Computed values

Compound  Symmetry  System  Functional  Remark  Result
beta-Si3N4  P63/m  C on Si's site next to Hf on Si's site, net spin 0 μB at charge 0 and 1 μB at charge -1  DD-r2SCAN  such values missed their lab check  emission linewidth at 0 K for electron capture by the 0 charge state 0.52 eV; luminescence band width at 0 K for capture of a hole by the defect with charge -1 0.67 eV
decomposition step of surface-bound cyclic C(CH3)(NCH3)N(CH3)SiH to cyclic C(CH3)(NCH3)N(CH3)Si plus adsorbed H on Ni(111)  -  -  harmonic transition-state theory on optB88-vdW//rev-vdW-DF2  the same calculation in rev-vdW-DF2 missed its lab check on barriers; no saddle was found on the path  log₁₀ of the forward rate constant kf (s⁻¹) at 200 °C 12.9; log₁₀ of the forward rate constant kf (s⁻¹) at 300 °C 13.0; log₁₀ of the forward rate constant kf (s⁻¹) at 400 °C 13.1
Si0.5Ge0.5(100) with each dimer's Si capped by OH and its Ge by H, in an anti-aligned (alternating-side) pattern along the row  -  recoil ejection of H from the surface, kick along the outward normal to the H atom, which has 1 H-Ge bond to the surface and lies 0.64 Å below the highest atom, 1.22 nm² cell at 0 K  PBEsol on r2SCAN geometries  not checked against measurements  frozen-geometry removal energy E_rem of neutral H 3.15 eV
non-crystalline In–Ga–Zn oxide with [In]:[Ga]:[Zn] = 5:1:6  -  O atom (bonded to 2 In and 2 Zn; 3.69 Å from the defect) at an O vacancy holding two H (charge 0; as one H on metal and a hydroxyl; the missing O was bonded to 2 In and 1 Ga; nearest metals Ga at 1.9 Å, In at 2.3 Å, In at 2.5 Å, Zn at 3.2 Å and Zn at 3.8 Å)  r2SCAN  not checked against measurements; a learned potential made the glass; it may ionize in a larger cell; with the core hole its sign may differ  O 1s BE shift (initial state only) vs. mean O BE of the defect-free film -0.02 eV; initial-state O 1s core-level binding energy shift relative to the same atom in the defect-free structure 0.10 eV